We ran r2SCAN+rVV10 on a surface Mo atom (bonded to H and 10 Mo; level with the adsorbate-free surface's top heavy atom) beside reacted SiH2 (split into SiH (on Mo) and H (on Mo)) on bare Mo(110) slab (adsorbate coverage of 0.89 per nm²) (remark: other products may be lower) and found that its bond length Mo-H is 1.96 Å, its shortest bond length Mo-Mo is 2.66 Å and its longest bond length Mo-Mo is 3.17 Å.